{"formula": "GaMe3 adsorbed on hydroxylated monoclinic HfO2(-111), with 2.3 terminal OH and 2.3 bridging OH per nm²", "case": "molecular adsorption, coverage 0.76 nm⁻²", "xc": "rev-vdW-DF2//r²SCAN+rVV10", "remark": "not checked against measurements", "adsorption energy (negative if bound) [eV]": -0.99}
{"formula": "amorphous In-Zn oxide (In:Zn = 1:3)", "case": "O atom (bonded to 1 In and 3 Zn; 3.06 Å from the defect) (the lower in coupling of 2 such) at an O vacancy (charge +2; the missing O was bonded to 1 In and 3 Zn; nearest metals In at 2.1 Å, Zn at 2.3 Å, Zn at 2.7 Å, Zn at 3.1 Å and Zn at 3.2 Å)", "xc": "r2SCAN", "remark": "such values missed their lab check; a learned potential made the glass", "quadrupole coupling C_Q of ¹⁷O [MHz]": -2.20, "field-gradient asymmetry η": 0.26}
{"formula": "the gas-phase dissociation MoF4(OH) → MoF4 + OH", "xc": "r²SCAN-D4//ωB97X-D3(BJ)", "remark": "not checked against measurements", "bond dissociation energy at 0 K [eV]": 3.59}
{"formula": "wurtzite GaN", "case": "Ga-on-N antisite (Ga_N), net spin moment: 1 μB for charge -1, 0 μB for charge -2", "xc": "HISS", "remark": "the carrier changes its orbital on the way; such barriers missed their lab check, and real ones can be far lower", "classical capture barrier from the configuration-coordinate curves (electron capture at charge -1) [eV]": 0.00, "Marcus capture barrier (electron capture at charge -1) [eV]": 0.00}
{"formula": "interstitial F in non-crystalline Ga-Zn oxide of metal ratio Ga:Zn = 1:2", "case": "fluoride site at q = -1, bond lengths F–Ga 1.95 Å, F–Zn 2.09 and 2.41 Å, Fermi level at the CBM, relative to ½F₂", "xc": "HSE06", "remark": "a learned potential made the glass; not checked against measurements; one site in one model", "formation energy (charge -1) [eV]": -3.71}
{"formula": "L12 TaIr₃", "case": "r2SCAN-relaxed structure", "xc": "LAK + Boltzmann transport with a constant mean free path", "remark": "the same calculation in r2SCAN missed its lab check", "ordinary weak-field Hall coefficient at 295 K (negative if electron-like) [×10⁻¹⁰ m³/C]": 0.337}
{"formula": "pristine TiN(100)", "case": "reaction Mo(PhEt)2 → C16H19Mo* + H* (by C-H scission, on the surface's metal atoms; Mo(PhEt)2 = bis(ethylbenzene)molybdenum) at a full inhibitor layer of butanethiol (bound by BuSH → C4H9S* + ½ H2; 5.6 per nm²), less one molecule per cell,, 1.78 nm² supercell", "xc": "optB88-vdW//r²SCAN+rVV10", "remark": "not checked against measurements; a structure isn't fully relaxed; from a constrained structure, not a true saddle; its electronic state is in doubt; the reference layer relaxed to a lower form", "activation barrier (from the adsorbed state) [eV]": 3.53}
{"formula": "dissociation of adsorbed C₂H₆ into adsorbed C₂H₅ and an adsorbed H atom on Ni-terminated δ-Ni₂Si(100) (axes b < a < c)", "xc": "RPBE//rev-vdW-DF2", "remark": "not checked against measurements", "reaction energy (each species adsorbed separately) [eV]": 0.56}
{"formula": "aqueous Zr(OH)₃-OZr(OH)₃ + HCl reaction (Zr–O cleavage, ZrO₂ cluster model)", "case": "pathway with the new ligand coordinating to the metal first, 3 additional explicit waters, preformed etchant complex at 1 mol/L", "xc": "ωB97M-V/C-PCM//B3LYP-D4", "remark": "this method missed its lab check; the metal has fewer neighbors than in many solids, so may react far more easily than its film; the metal may hold too few waters; ωB97M-V's barriers on metals are below measured ones; forms with a further bridge, which can be much lower, were left out", "Gibbs energy barrier at 25 °C (largest rise from the reactants or any minimum reached first) [kJ/mol]": 60.3, "log10 of the Eyring rate per bond in s⁻¹ (25 °C, 1 mol/L of preassociated etchant)": 2.2}
{"formula": "sp²-bonded amorphous phase of BN", "case": "one Ne atom, saddle-point configuration in one cell's bottleneck window, ringed by 6 B and 6 N, centered 1.88 Å from the nearest glass atom before guest insertion, minimum Ne–B separation 2.17 Å", "xc": "r²SCAN+rVV10", "remark": "the glass is a bond-switching model", "harmonic wavenumber of the guest with the glass held still (highest mode) [cm-1]": 530, "harmonic wavenumber of the guest with the glass held still (2nd highest mode) [cm-1]": 320}
{"formula": "amorphous oxide with a metal composition of In:Ga:Zn = 5:1:6", "case": "O atom (neighbours In at 2.11 Å (which has 5 O), In at 2.24 Å (6 O), In at 2.25 Å (5 O), In at 2.26 Å (5 O); 3.46 Å from the defect) at interstitial H (charge -1; as H on metal; nearest metals In at 1.9 Å, In at 2.0 Å, In at 2.2 Å, Zn at 2.9 Å and In at 3.5 Å)", "xc": "r²SCAN ΔSCF", "remark": "not checked against measurements; a learned potential made the glass; usually not the lowest form at this charge; includes a lasting rearrangement of the glass; without the cell's charged background, about 0.2 eV higher per unit of positive charge", "core-level O 1s binding-energy shift (relative to its element's mean in the defect-free film) [eV]": 0.12}
{"formula": "near-interface H interstitial in nitrided SiO₂/4H-SiC on the polar faces", "case": "SiO₂/Si-face 4H-SiC(0001) after nitridation, within the amorphous SiO₂ layer 1.1 Å from interface 1, q = +2: bound to 1 C, q = -1: bound to 1 Si", "xc": "HSE06", "remark": "one site in one model", "net spin moment (charge state +2) [μB]": 1, "length of the H atom's shortest bond, to C (charge state +2) [Å]": 1.086, "intrinsic atomic orbital (IAO) charge of the H atom (charge state +2) [e]": 0.21, "largest Hirshfeld spin of one atom, on C (charge state +2) [μB]": 0.68}
{"formula": "amorphous Al₂O₃ surface with an OH density of 7.2 nm⁻²", "case": "reaction O-[C4H12NSi]* + AlMe2(OiPr) → O-AlMe(OiPr)* + [C4H12NSi]Me (AlMe2(OiPr) = isopropoxodimethylaluminium) at a full inhibitor layer of bis(dimethylamino)dimethylsilane (bound by SiMe2(NMe2)2 + H* → SiC4H12N* + C2H7N; 1.8 per nm²), supercell area 1.11 nm², p_gas = 10 Pa", "xc": "transition-state theory on optB88-vdW//r²SCAN+rVV10", "remark": "not checked against measurements; one patch of a glass that a learned potential made; the slab has a lower form; with estimated vibrations", "log10 of the net rate per site in s⁻¹, ignoring competing reactions (150 °C)": -19.3, "log10 of the net rate per site in s⁻¹, ignoring competing reactions (250 °C)": -13.1, "log10 of the net rate per site in s⁻¹, ignoring competing reactions (350 °C)": -10.2}
{"formula": "NH₂-terminated α-cristobalite SiO₂(101) (4.9 NH₂/nm²)", "case": "band of the rock of CH3 bonded to Si (the highest in wavenumber of 3 such; 3 modes per cell) at the reacting site after the step N-H* + SiMe3(NMe2) → N-SiMe3* + HNMe2, cell area 1.6 nm²", "xc": "rev-vdW-DF2", "remark": "such values missed their lab check in r2SCAN+rVV10; one of several forms of this termination; the product may have lower forms", "harmonic wavenumber (intensity-weighted mean) [cm-1]": 846}
{"formula": "amorphous Ga-Zn oxide (Ga:Zn = 1:5)", "case": "Zn atom (bonded to 5 O; 3.35 Å from the defect) at an O vacancy holding one H (charge -1; as H on metal; the missing O was bonded to 1 Ga and 2 Zn; nearest metals Zn at 1.8 Å, Zn at 2.1 Å, Zn at 2.7 Å, Zn at 2.7 Å and Ga at 2.9 Å)", "xc": "r2SCAN", "remark": "such values missed their lab check; a learned potential made the glass; metals trap two of the electrons, and in HSE06 such forms are almost never as stable as charge +1", "quadrupole coupling C_Q of ⁶⁷Zn [MHz]": 21.6, "field-gradient asymmetry η": 0.47}
{"formula": "the reaction H2O* + Cl* → HCl* + OH* on Si/Ti-terminated C54-TiSi2(131) (axes a < b < c)", "xc": "r²SCAN+rVV10//rev-vdW-DF2", "remark": "the same calculation in rev-vdW-DF2 missed its lab check; freeing the products takes more than this barrier; a reactant or product has no intact minimum", "activation barrier from the separately adsorbed reactants [eV]": 1.42}
{"formula": "pristine MgO(100)", "case": "surface Mg atom (bonded to 5 O, and to N of the adsorbate; 0.1 Å above the adsorbate-free surface's top heavy atom; one of 2 alike) beside intact adsorbed N2H4, surface concentration Γ = 0.71 nm⁻²", "xc": "PBEsol ΔSCF on r²SCAN+rVV10 geometries", "remark": "its calibration, in a metal, may not carry over", "core-level Mg 2p3/2 binding energy (from the vacuum level of the adsorbate-free surface, calibrated to one measured line) [eV]": 53.62}
{"formula": "W(110) (clean surface)", "case": "reaction Hf(NMe2)4 → Hf(NMe2)3* + NMe2* (Hf(NMe2)4 = tetrakis(dimethylamido)hafnium) at a full inhibitor layer of methanesulfonic acid (bound by MeSO3H → CH3SO3* + ½ H2; 6.1 per nm²), less one molecule per cell,, 1.48 nm² supercell", "xc": "rev-vdW-DF2//r²SCAN+rVV10", "remark": "not checked against measurements; a lower path may exist; from a constrained structure, not a true saddle; the inhibitors move aside, over an unknown barrier", "transition-state energy (relative to the separated reactants) [eV]": 2.90, "shift of the transition-state energy by the inhibitor (inhibited less uninhibited surface, each at its best site) [eV]": 5.90}
{"formula": "N1 V1", "sg": "P6̄m2", "case": "hydrogen trapped by the vanadium vacancy, hydrogen absorbed from gaseous H₂ at a site bordered by 1 N, counting the cost of creating the vacancy by moving one V to its elemental phase", "xc": "PBEsol on rescaled r²SCAN geometries", "remark": "not checked against measurements", "solution energy (without zero-point energy) [eV]": 5.00, "solution energy (with zero-point energy from r2SCAN) [eV]": 5.16}
{"formula": "2H-WSe₂", "case": "W-site Bi (Bi_W)", "xc": "HSE06", "remark": "a lower state may be missing; this method missed its lab check", "highest stable charge [e]": 0.00}
{"formula": "cubic diamond (C)", "case": "Cu at a substitutional site (Cu_C), net charge: -1, number of unpaired electrons: 2", "xc": "r2SCAN", "remark": "rough, as its spin state depends on the k-points", "displacement of Cu from the lattice site [Å]": 0.08}
{"formula": "surface reaction Al(CH₃CH(CH₂)CH₃)Cl(ads) → AlCl(ads) + CH₃CH(CH₂)CH₃(ads) on aluminum-terminated Al₃Ti(110)", "xc": "RPBE//rev-vdW-DF2", "remark": "this method puts whole depositions too far uphill", "reaction energy (each species adsorbed separately) [eV]": 0.38}
{"formula": "zinc-blende GaP", "sg": "F-43m", "case": "Ta on Ga's site, neutral, 2 unpaired electrons, 1e20 defects/cm³", "xc": "HSE06 (partly with r²SCAN force constants) + T-matrix and Boltzmann transport", "remark": "the same calculation in r2SCAN missed its lab check; leaves out scattering by the defect's spin or reorientation; from a small supercell, whose images affect the defect strongly", "reduction of the lattice thermal conductivity at 300 K [%]": 67, "added thermal resistivity at 300 K [m K/kW]": 18}
{"formula": "the aqueous cleavage of the Ge-Si bond of Ge(OSiH3)3-SiH3 (a cluster model of SiGe under its native oxide) by HF", "case": "3 further explicit waters, etchant at 1 mol/L, direct path with no adduct", "xc": "ωB97M-V/C-PCM//B3LYP-D4", "remark": "this method missed its lab check; the change with temperature is unreliable; ωB97M-V's barriers for Ge and SiGe are far above those from measured etch rates", "log10 of the Eyring rate per bond in s⁻¹ (80 °C, 1 mol/L of etchant)": -18.2}
{"formula": "the reaction Al(CH3)2I* → Al(CH3)I* + CH3* on Al-terminated γ-TiAl(110)", "xc": "r²SCAN+rVV10//rev-vdW-DF2", "remark": "the same calculation in rev-vdW-DF2 missed its lab check; the slab's lower magnetic state isn't used; a reactant or product has no intact minimum", "energy of the transition state relative to the gas-phase reactant [eV]": -1.52}
{"formula": "low-density a-InGaZnO₄ model with ρ = 5.24 g·cm⁻³", "case": "O atom (bonded to 2 In and 1 Ga; 2.40 Å from the defect) at interstitial H (charge -1; as H on metal; nearest metals Ga at 1.6 Å, Ga at 2.5 Å, In at 2.7 Å, Ga at 3.2 Å and Ga at 3.8 Å)", "xc": "HSE06 on r²SCAN geometries", "remark": "such values missed their lab check; a learned potential made the glass; usually not the lowest form at this charge", "quadrupole coupling C_Q of ¹⁷O [MHz]": 4.69}
{"formula": "one Sn atom on free-standing nanoporous graphene with a pore made by removing one carbon hexagon, its 6 rim atoms replaced by N", "xc": "rev-vdW-DF2 on r²SCAN+rVV10 geometries", "remark": "the same calculation in r2SCAN+rVV10 missed its lab check", "binding energy (at its deepest site, against the free atom, positive if bound) [eV]": 4.74, "energy relative to an adatom on the pristine sheet (at its deepest site) [eV]": -4.27}
{"formula": "anatase (TiO₂)", "case": "Ti-site Fe (Fe_Ti), charge 0, spin 2, about D2d symmetry, nucleus: O with 3 Ti at 1.88 to 2.01 Å, 4.27 Å from the atom with the most spin, mean of 4 alike", "xc": "r²SCAN on HSE06 geometries", "remark": "in a test radical the isotropic part was over 25% off the all-electron value", "isotropic ¹⁷O hyperfine coupling a [MHz]": -0.13, "axial ¹⁷O hyperfine coupling b (A∥ = a + 2b) [MHz]": -0.27}
{"formula": "H interstitial in an Mo(110)-electroded amorphous Al₂O₃ stack", "case": "embedded 2.7 Å in the electrode at interface 1, 8.9×10¹³ cm⁻²", "xc": "r2SCAN", "remark": "one site in one model", "length of the H atom's shortest bond, to Mo [Å]": 1.84, "Bader charge of the H atom [e]": -0.56}
{"formula": "Mo(110) (clean surface)", "case": "reaction MoCp2H2 → MoH(C5H5)2* + H* (MoCp2H2 = bis(cyclopentadienyl)dihydridomolybdenum) at a full inhibitor layer of (dimethylamino)trimethylsilane (bound by SiMe3(NMe2) → SiC5H14N* + ½ H2; 2.0 per nm²), 1.54 nm² supercell", "xc": "r²SCAN+rVV10", "remark": "the inhibitors move aside, over an unknown barrier", "reacting Mo-H distance at the transition state (shorter of two) [Å]": 1.85, "reacting Mo-H distance at the transition state (longer of two) [Å]": 2.42}
{"formula": "amorphous oxide with a metal composition of In:Ga:Zn = 4:2:3", "case": "O atom (bonded to 2 In, 1 Ga and 1 Zn; 3.62 Å from the defect) at interstitial H (charge +1; as a hydroxyl; nearest metals Ga at 2.3 Å, Zn at 2.4 Å, Ga at 2.8 Å, In at 3.1 Å and Zn at 3.2 Å)", "xc": "r2SCAN", "remark": "not checked against measurements; a learned potential made the glass; without the cell's charged background, about 0.2 eV higher per unit of positive charge; with the core hole its sign may differ", "initial-state O 1s binding-energy shift (relative to its element's mean in the defect-free film) [eV]": 0.25, "initial-state O 1s binding-energy shift (relative to the same atom without the defect) [eV]": 0.07}
{"formula": "substrate-free ZrO₂ film 5 cation layers thick, cut parallel to the (1̄11) plane of the monoclinic P21/c crystal", "case": "after replacement of 2 O with 2 NH per 44 Å² on each of the two surfaces", "xc": "r²SCAN on r²SCAN+rVV10 geometries", "remark": "not checked against measurements; sensitive to the arrangement of H", "magnitude of the difference between its faces' vacuum levels [eV]": 0.00}